DFT results

At the r2SCAN+rVV10 level, monoclinic C14H4Cl2N2O6 in P2_1/c, #14 shows a me* along b of 7.8 mₑ, an effective mass of electrons at an angle of 7° to the crystallographic c axis of 8.8 mₑ and an effective electron mass at 7° to the a* axis of 28 mₑ.